Calculated properties

* dissociation of GeCl$_2$(PH$_3$)⁺ into GeCl$_2$ and PH$_3$⁺ in the gas phase: ωB97M-V//ωB97X-D3(BJ) (remark: not checked against measurements) dissociation energy at 0 K 1.52 eV
* gas-phase reaction La(OAc)3 → La(OAc)2 + OAc: a collision-limit estimate on ωB97M-V//PBE0-D3(BJ) (remark: not checked against measurements; the functionals disagree widely) upper-limit estimate of log10(k$_∞$ / s⁻¹) at T = 200 °C -46.6, upper-limit estimate of log10(k$_∞$ / s⁻¹) at T = 300 °C -35.1, upper-limit estimate of log10(k$_∞$ / s⁻¹) at T = 400 °C -27.0
* amorphous SiO$_2$ with 4.1 OH per 100 Å² of surface, reaction CH3O3S* + H* → MeSO3H at a full inhibitor layer of methanesulfonic acid (bound by MeSO3H + OH* → CH3SO3* + H2O; 3.4 per nm²), surface cell area 1.45 nm²: transition-state theory on HSE06-D3(BJ)//r2SCAN+rVV10 (remark: r2SCAN+rVV10 missed its lab check on layers' densities and losses; one patch of a glass that a learned potential made; the adsorbed product is no minimum; the loss may only thin the layer; the products lie above the transition state; the slab has a lower form) log10(net TOF / s⁻¹) at 150 °C, without competing reactions -6.8, log10(net TOF / s⁻¹) at 250 °C, without competing reactions -2.0, log10(net TOF / s⁻¹) at 350 °C, without competing reactions 1.2, log10(net TOF / s⁻¹) at 450 °C, without competing reactions 3.5
* bixbyite In2O3 (Ia-3), K on In's site, S6-symmetric In site, charge -2, no free-carrier scattering, 1e20 defects/cm³: r2SCAN + T-matrix and Boltzmann transport (remark: this method missed its lab check on dopants that give free carriers; rough, as an atom is too loosely held to be harmonic) average phonon-defect relaxation rate 1/τ at 0.5 THz, mass mismatch only 0.0067 ns⁻¹, average phonon-defect relaxation rate 1/τ at 1 THz, mass mismatch only 0.10 ns⁻¹, average phonon-defect relaxation rate 1/τ at 1.5 THz, mass mismatch only 0.49 ns⁻¹, average phonon-defect relaxation rate 1/τ at 2 THz, mass mismatch only 1.6 ns⁻¹, average phonon-defect relaxation rate 1/τ at 3 THz, mass mismatch only 14 ns⁻¹, average phonon-defect relaxation rate 1/τ at 4 THz, mass mismatch only 27 ns⁻¹
* gas-phase dissociation SbMe2(NCO)⁺ → SbMe(NCO) + CH3⁺: ωB97M-V//ωB97X-D3(BJ) (remark: not checked against measurements) dissociation energy at 0 K 3.71 eV
* Ru$_2$Al$_3$ (No. 139), aluminum vacancy (VAl): PBEsol (remark: the same calculation in r2SCAN missed its lab check on diffusion in compounds; uses lower magnetic states in which it wasn't relaxed) basal-plane migration energy 0.82 eV, activation energy for diffusion in the basal plane (formation + migration), stoichiometric crystal at 300 °C 3.05 eV
* TiN (No. 225), Cl bound to the Ti vacancy, 6 N and 4 Ti around the chlorine atom: r2SCAN shortest Cl-N interatomic distance 2.16 Å, shortest Cl-Ti interatomic distance 2.44 Å, distance from Cl to the nearest ideal Ti lattice site (vacant) 0.53 Å
* a-InGaZnO$_4$ (low density, 5.24 g/cc), O atom (neighbours Ga at 1.98 Å (which has 5 O), In at 2.19 Å (4 O), In at 2.21 Å (5 O), In at 2.23 Å (5 O); 2.47 Å from the defect) at an O vacancy holding two H (charge 0; as two H on metals; the missing O was bonded to 2 In and 1 Ga; nearest metals Ga at 1.8 Å, In at 2.3 Å, In at 2.4 Å, Ga at 3.2 Å and Ga at 3.4 Å): HSE06 ΔSCF on r2SCAN geometries (remark: not checked against measurements; a learned potential made the glass) O 1s XPS binding energy shift vs. the mean over O atoms in the defect-free film 0.39 eV